Q: What does HSE06 + spin-orbit coupling give for electrons as charge carriers in Sn3BaO4 [P-62c]?
A: The Seebeck coefficient at 300 K and a carrier concentration of 1e+18 cm⁻³ is -426 μV K⁻¹, the Seebeck coefficient at 300 K and a carrier concentration of 1e+19 cm⁻³ is -237 μV K⁻¹, the Seebeck coefficient at 300 K and a carrier concentration of 1e+20 cm⁻³ is -110 μV K⁻¹ and the Seebeck coefficient at 300 K and a carrier concentration of 1e+21 cm⁻³ is -61 μV K⁻¹.

Q: What does HSE06 + spin-orbit coupling give for hole carriers in TiMgTeO6 [P-31c]?
A: The Seebeck coefficient at 300 K and a carrier concentration of 1e+18 cm⁻³ is 785 μV K⁻¹, the Seebeck coefficient at 300 K and a carrier concentration of 1e+19 cm⁻³ is 587 μV K⁻¹, the Seebeck coefficient at 300 K and a carrier concentration of 1e+20 cm⁻³ is 389 μV K⁻¹ and the Seebeck coefficient at 300 K and a carrier concentration of 1e+21 cm⁻³ is 202 μV K⁻¹.

Task: estimate the r²SCAN + spin-orbit coupling result for electrons as charge carriers in Ag3Y3TeS8 [R-3m].
Answer: Seebeck coefficient at 300 K and a carrier concentration of 1e+18 cm⁻³ -521 μV K⁻¹, Seebeck coefficient at 300 K and a carrier concentration of 1e+19 cm⁻³ -324 μV K⁻¹, Seebeck coefficient at 300 K and a carrier concentration of 1e+20 cm⁻³ -145 μV K⁻¹ and Seebeck coefficient at 300 K and a carrier concentration of 1e+21 cm⁻³ -35 μV K⁻¹

Q: What does HSE06 + spin-orbit coupling give for hole carriers in 3R-molybdenum(IV) sulfide [R3m]?
A: The Seebeck coefficient at 300 K and a carrier concentration of 1e+18 cm⁻³ is 446 μV K⁻¹, the Seebeck coefficient at 300 K and a carrier concentration of 1e+19 cm⁻³ is 253 μV K⁻¹, the Seebeck coefficient at 300 K and a carrier concentration of 1e+20 cm⁻³ is 92 μV K⁻¹ and the Seebeck coefficient at 300 K and a carrier concentration of 1e+21 cm⁻³ is 24 μV K⁻¹.

Q: What does HSE06 + spin-orbit coupling give for electrons as charge carriers in Mg3Yb4H14 [P-62m]?
A: The Seebeck coefficient at 300 K and a carrier concentration of 1e+18 cm⁻³ is -608 μV K⁻¹, the Seebeck coefficient at 300 K and a carrier concentration of 1e+19 cm⁻³ is -410 μV K⁻¹, the Seebeck coefficient at 300 K and a carrier concentration of 1e+20 cm⁻³ is -216 μV K⁻¹ and the Seebeck coefficient at 300 K and a carrier concentration of 1e+21 cm⁻³ is -52 μV K⁻¹.

Task: estimate the r²SCAN + spin-orbit coupling result for holes in Al4(P2S6)3 [C2].
Answer: Seebeck coefficient at 300 K and a carrier concentration of 1e+18 cm⁻³ 634 μV K⁻¹, Seebeck coefficient at 300 K and a carrier concentration of 1e+19 cm⁻³ 437 μV K⁻¹, Seebeck coefficient at 300 K and a carrier concentration of 1e+20 cm⁻³ 246 μV K⁻¹ and Seebeck coefficient at 300 K and a carrier concentration of 1e+21 cm⁻³ 98 μV K⁻¹

Task: estimate the r²SCAN + spin-orbit coupling result for hole carriers in TaCuSrS4 [P21/m].
Answer: Seebeck coefficient at 300 K and a carrier concentration of 1e+18 cm⁻³ 649 μV K⁻¹, Seebeck coefficient at 300 K and a carrier concentration of 1e+19 cm⁻³ 451 μV K⁻¹, Seebeck coefficient at 300 K and a carrier concentration of 1e+20 cm⁻³ 258 μV K⁻¹ and Seebeck coefficient at 300 K and a carrier concentration of 1e+21 cm⁻³ 102 μV K⁻¹

Q: What does r²SCAN + spin-orbit coupling give for hole carriers in CdC2H3PO3·H2O [Pmn21]?
A: The Seebeck coefficient at 300 K and a carrier concentration of 1e+18 cm⁻³ is 635 μV K⁻¹, the Seebeck coefficient at 300 K and a carrier concentration of 1e+19 cm⁻³ is 437 μV K⁻¹, the Seebeck coefficient at 300 K and a carrier concentration of 1e+20 cm⁻³ is 242 μV K⁻¹ and the Seebeck coefficient at 300 K and a carrier concentration of 1e+21 cm⁻³ is 77 μV K⁻¹.

Task: estimate the r²SCAN + spin-orbit coupling result for electrons as charge carriers in selenium monosulfide [C2].
Answer: Seebeck coefficient at 300 K and a carrier concentration of 1e+18 cm⁻³ -527 μV K⁻¹, Seebeck coefficient at 300 K and a carrier concentration of 1e+19 cm⁻³ -331 μV K⁻¹, Seebeck coefficient at 300 K and a carrier concentration of 1e+20 cm⁻³ -154 μV K⁻¹ and Seebeck coefficient at 300 K and a carrier concentration of 1e+21 cm⁻³ -66 μV K⁻¹

Q: What does HSE06 + spin-orbit coupling give for electrons as charge carriers in Ag3YSe3 [R-3]?
A: The Seebeck coefficient at 300 K and a carrier concentration of 1e+18 cm⁻³ is -272 μV K⁻¹, the Seebeck coefficient at 300 K and a carrier concentration of 1e+19 cm⁻³ is -106 μV K⁻¹ and the Seebeck coefficient at 300 K and a carrier concentration of 1e+20 cm⁻³ is -29 μV K⁻¹.

Task: estimate the HSE06 + spin-orbit coupling result for hole carriers in pyrochlore yttrium dititanate.
Answer: Seebeck coefficient at 300 K and a carrier concentration of 1e+18 cm⁻³ 700 μV K⁻¹, Seebeck coefficient at 300 K and a carrier concentration of 1e+19 cm⁻³ 502 μV K⁻¹, Seebeck coefficient at 300 K and a carrier concentration of 1e+20 cm⁻³ 307 μV K⁻¹ and Seebeck coefficient at 300 K and a carrier concentration of 1e+21 cm⁻³ 130 μV K⁻¹

Task: estimate the r²SCAN + spin-orbit coupling result for electrons as charge carriers in Ca3Ge2P4 [P21/c] (remark: The undoped crystal's own electrons and holes change the coefficient by 10 μV/K or more up to 10¹⁸ per cm³ at 900 K, and the second set's often at heavier doping and lower temperature too. Those values hang on the gap, and on giving electrons and holes the same relaxation time. r2SCAN usually makes a gap too narrow. HSE06 gives these bands a gap of 1.37 eV).
Answer: Seebeck coefficient at 300 K and a carrier concentration of 1e+18 cm⁻³ -521 μV K⁻¹, Seebeck coefficient at 300 K and a carrier concentration of 1e+19 cm⁻³ -324 μV K⁻¹, Seebeck coefficient at 300 K and a carrier concentration of 1e+20 cm⁻³ -148 μV K⁻¹ and Seebeck coefficient at 300 K and a carrier concentration of 1e+21 cm⁻³ -39 μV K⁻¹

Task: estimate the HSE06 + spin-orbit coupling result for hole carriers in double perovskite MoCaSr2O6 (remark: The holes are so heavy that they may hop rather than move in bands, which the calculation assumes).
Answer: Seebeck coefficient at 300 K and a carrier concentration of 1e+18 cm⁻³ 818 μV K⁻¹, Seebeck coefficient at 300 K and a carrier concentration of 1e+19 cm⁻³ 620 μV K⁻¹, Seebeck coefficient at 300 K and a carrier concentration of 1e+20 cm⁻³ 422 μV K⁻¹ and Seebeck coefficient at 300 K and a carrier concentration of 1e+21 cm⁻³ 223 μV K⁻¹

Task: estimate the r²SCAN + spin-orbit coupling result for hole carriers in GaCaLiN2 [P21/c].
Answer: Seebeck coefficient at 300 K and a carrier concentration of 1e+18 cm⁻³ 602 μV K⁻¹, Seebeck coefficient at 300 K and a carrier concentration of 1e+19 cm⁻³ 406 μV K⁻¹, Seebeck coefficient at 300 K and a carrier concentration of 1e+20 cm⁻³ 225 μV K⁻¹ and Seebeck coefficient at 300 K and a carrier concentration of 1e+21 cm⁻³ 81 μV K⁻¹

Task: estimate the HSE06 + spin-orbit coupling result for electrons as charge carriers in lanthanum trifluoride [P63/mmc] (remark: The electrons are so heavy that they may hop rather than move in bands, which the calculation assumes).
Answer: Seebeck coefficient at 300 K and a carrier concentration of 1e+18 cm⁻³ -757 μV K⁻¹, Seebeck coefficient at 300 K and a carrier concentration of 1e+19 cm⁻³ -559 μV K⁻¹, Seebeck coefficient at 300 K and a carrier concentration of 1e+20 cm⁻³ -362 μV K⁻¹ and Seebeck coefficient at 300 K and a carrier concentration of 1e+21 cm⁻³ -173 μV K⁻¹

Task: estimate the HSE06 + spin-orbit coupling result for electrons as charge carriers in AuPS4 [P-1].
Answer: Seebeck coefficient at 300 K and a carrier concentration of 1e+18 cm⁻³ -522 μV K⁻¹, Seebeck coefficient at 300 K and a carrier concentration of 1e+19 cm⁻³ -325 μV K⁻¹, Seebeck coefficient at 300 K and a carrier concentration of 1e+20 cm⁻³ -148 μV K⁻¹ and Seebeck coefficient at 300 K and a carrier concentration of 1e+21 cm⁻³ -49 μV K⁻¹

Task: estimate the r²SCAN + spin-orbit coupling result for electrons as charge carriers in α-strontium monouranate (remark: The electrons are so heavy that they may hop rather than move in bands, which the calculation assumes).
Answer: Seebeck coefficient at 300 K and a carrier concentration of 1e+18 cm⁻³ -814 μV K⁻¹, Seebeck coefficient at 300 K and a carrier concentration of 1e+19 cm⁻³ -616 μV K⁻¹, Seebeck coefficient at 300 K and a carrier concentration of 1e+20 cm⁻³ -418 μV K⁻¹ and Seebeck coefficient at 300 K and a carrier concentration of 1e+21 cm⁻³ -220 μV K⁻¹

Task: estimate the r²SCAN + spin-orbit coupling result for holes in Ge2TeSe [Pmc21] (remark: The undoped crystal's own electrons and holes change the coefficient by 10 μV/K or more up to 10¹⁹ per cm³ at 600 K and up to 10²⁰ at 900 K, and the second set's often at heavier doping and lower temperature too. Those values hang on the gap, and on giving electrons and holes the same relaxation time. r2SCAN usually makes a gap too narrow. HSE06 gives these bands a gap of 0.36 eV).
Answer: Seebeck coefficient at 300 K and a carrier concentration of 1e+18 cm⁻³ 476 μV K⁻¹, Seebeck coefficient at 300 K and a carrier concentration of 1e+19 cm⁻³ 297 μV K⁻¹, Seebeck coefficient at 300 K and a carrier concentration of 1e+20 cm⁻³ 143 μV K⁻¹ and Seebeck coefficient at 300 K and a carrier concentration of 1e+21 cm⁻³ 45 μV K⁻¹

Task: estimate the HSE06 + spin-orbit coupling result for hole carriers in layered perovskite Ti3La2Li2O10.
Answer: Seebeck coefficient at 300 K and a carrier concentration of 1e+18 cm⁻³ 734 μV K⁻¹, Seebeck coefficient at 300 K and a carrier concentration of 1e+19 cm⁻³ 536 μV K⁻¹, Seebeck coefficient at 300 K and a carrier concentration of 1e+20 cm⁻³ 344 μV K⁻¹ and Seebeck coefficient at 300 K and a carrier concentration of 1e+21 cm⁻³ 173 μV K⁻¹

Q: What does r²SCAN + spin-orbit coupling give for hole carriers in Al2MgSe4 [R-3m]?
A: The Seebeck coefficient at 300 K and a carrier concentration of 1e+18 cm⁻³ is 503 μV K⁻¹, the Seebeck coefficient at 300 K and a carrier concentration of 1e+19 cm⁻³ is 306 μV K⁻¹, the Seebeck coefficient at 300 K and a carrier concentration of 1e+20 cm⁻³ is 121 μV K⁻¹ and the Seebeck coefficient at 300 K and a carrier concentration of 1e+21 cm⁻³ is 59 μV K⁻¹.

Task: estimate the r²SCAN + spin-orbit coupling result for hole carriers in AlScSe3 [Ama2].
Answer: Seebeck coefficient at 300 K and a carrier concentration of 1e+18 cm⁻³ 472 μV K⁻¹, Seebeck coefficient at 300 K and a carrier concentration of 1e+19 cm⁻³ 279 μV K⁻¹, Seebeck coefficient at 300 K and a carrier concentration of 1e+20 cm⁻³ 110 μV K⁻¹ and Seebeck coefficient at 300 K and a carrier concentration of 1e+21 cm⁻³ 32 μV K⁻¹

Q: What does HSE06 + spin-orbit coupling give for hole carriers in PtP2O6 [Pmna] (remark: The holes are so heavy that they may hop rather than move in bands, which the calculation assumes)?
A: The Seebeck coefficient at 300 K and a carrier concentration of 1e+18 cm⁻³ is 756 μV K⁻¹, the Seebeck coefficient at 300 K and a carrier concentration of 1e+19 cm⁻³ is 558 μV K⁻¹, the Seebeck coefficient at 300 K and a carrier concentration of 1e+20 cm⁻³ is 359 μV K⁻¹ and the Seebeck coefficient at 300 K and a carrier concentration of 1e+21 cm⁻³ is 162 μV K⁻¹.

Task: estimate the r²SCAN + spin-orbit coupling result for electrons as charge carriers in ordered CaZr0.5Ti0.5SiO5 [P-1] (remark: The electrons are so heavy that they may hop rather than move in bands, which the calculation assumes).
Answer: Seebeck coefficient at 300 K and a carrier concentration of 1e+18 cm⁻³ -756 μV K⁻¹, Seebeck coefficient at 300 K and a carrier concentration of 1e+19 cm⁻³ -558 μV K⁻¹, Seebeck coefficient at 300 K and a carrier concentration of 1e+20 cm⁻³ -358 μV K⁻¹ and Seebeck coefficient at 300 K and a carrier concentration of 1e+21 cm⁻³ -153 μV K⁻¹

Q: What does r²SCAN + spin-orbit coupling give for electrons as charge carriers in RbSrCO3F [P-6m2]?
A: The Seebeck coefficient at 300 K and a carrier concentration of 1e+18 cm⁻³ is -422 μV K⁻¹, the Seebeck coefficient at 300 K and a carrier concentration of 1e+19 cm⁻³ is -230 μV K⁻¹ and the Seebeck coefficient at 300 K and a carrier concentration of 1e+20 cm⁻³ is -78 μV K⁻¹.

Q: What does HSE06 + spin-orbit coupling give for electrons in Ga3AsSe3 [Cm]?
A: The Seebeck coefficient at 300 K and a carrier concentration of 1e+18 cm⁻³ is -244 μV K⁻¹, the Seebeck coefficient at 300 K and a carrier concentration of 1e+19 cm⁻³ is -91 μV K⁻¹ and the Seebeck coefficient at 300 K and a carrier concentration of 1e+20 cm⁻³ is -48 μV K⁻¹.

Task: estimate the r²SCAN + spin-orbit coupling result for electrons as charge carriers in magnesium fluorotitanate [R-3] (remark: The electrons are so heavy that they may hop rather than move in bands, which the calculation assumes).
Answer: Seebeck coefficient at 300 K and a carrier concentration of 1e+18 cm⁻³ -902 μV K⁻¹, Seebeck coefficient at 300 K and a carrier concentration of 1e+19 cm⁻³ -703 μV K⁻¹, Seebeck coefficient at 300 K and a carrier concentration of 1e+20 cm⁻³ -505 μV K⁻¹ and Seebeck coefficient at 300 K and a carrier concentration of 1e+21 cm⁻³ -306 μV K⁻¹

Task: estimate the HSE06 hybrid DFT result for electrons as charge carriers in neodymium(III) bromide [Cmcm].
Answer: Seebeck coefficient at 300 K and a carrier concentration of 1e+18 cm⁻³ -500 μV K⁻¹, Seebeck coefficient at 300 K and a carrier concentration of 1e+19 cm⁻³ -304 μV K⁻¹, Seebeck coefficient at 300 K and a carrier concentration of 1e+20 cm⁻³ -126 μV K⁻¹ and Seebeck coefficient at 300 K and a carrier concentration of 1e+21 cm⁻³ -35 μV K⁻¹

Q: What does HSE06 + spin-orbit coupling give for hole carriers in In2SiS3 [P-1]?
A: The Seebeck coefficient at 300 K and a carrier concentration of 1e+18 cm⁻³ is 452 μV K⁻¹, the Seebeck coefficient at 300 K and a carrier concentration of 1e+19 cm⁻³ is 256 μV K⁻¹, the Seebeck coefficient at 300 K and a carrier concentration of 1e+20 cm⁻³ is 83 μV K⁻¹ and the Seebeck coefficient at 300 K and a carrier concentration of 1e+21 cm⁻³ is 17 μV K⁻¹.

Task: estimate the r²SCAN + spin-orbit coupling result for hole carriers in NbLi7O6 [R3].
Answer: Seebeck coefficient at 300 K and a carrier concentration of 1e+18 cm⁻³ 618 μV K⁻¹, Seebeck coefficient at 300 K and a carrier concentration of 1e+19 cm⁻³ 420 μV K⁻¹, Seebeck coefficient at 300 K and a carrier concentration of 1e+20 cm⁻³ 232 μV K⁻¹ and Seebeck coefficient at 300 K and a carrier concentration of 1e+21 cm⁻³ 106 μV K⁻¹

Q: What does r²SCAN + spin-orbit coupling give for hole carriers in pyrochlore lanthanum stannate?
A: The Seebeck coefficient at 300 K and a carrier concentration of 1e+18 cm⁻³ is 684 μV K⁻¹, the Seebeck coefficient at 300 K and a carrier concentration of 1e+19 cm⁻³ is 486 μV K⁻¹, the Seebeck coefficient at 300 K and a carrier concentration of 1e+20 cm⁻³ is 291 μV K⁻¹ and the Seebeck coefficient at 300 K and a carrier concentration of 1e+21 cm⁻³ is 117 μV K⁻¹.

Task: estimate the HSE06 + spin-orbit coupling result for electrons as charge carriers in RhScSi2 [Pnma].
Answer: Seebeck coefficient at 300 K and a carrier concentration of 1e+18 cm⁻³ 0 μV K⁻¹, Seebeck coefficient at 300 K and a carrier concentration of 1e+19 cm⁻³ 0 μV K⁻¹, Seebeck coefficient at 300 K and a carrier concentration of 1e+20 cm⁻³ 1 μV K⁻¹ and Seebeck coefficient at 300 K and a carrier concentration of 1e+21 cm⁻³ 4 μV K⁻¹

Task: estimate the HSE06 + spin-orbit coupling result for electrons as charge carriers in Sn2Ba [P-3m1].
Answer: Seebeck coefficient at 300 K and a carrier concentration of 1e+18 cm⁻³ 64 μV K⁻¹, Seebeck coefficient at 300 K and a carrier concentration of 1e+19 cm⁻³ 30 μV K⁻¹, Seebeck coefficient at 300 K and a carrier concentration of 1e+20 cm⁻³ -102 μV K⁻¹ and Seebeck coefficient at 300 K and a carrier concentration of 1e+21 cm⁻³ -38 μV K⁻¹